First-principles data

When monoclinic InIrF6 (space group C2/m) is calculated with r2SCAN+rVV10, the bulk modulus is 54 GPa.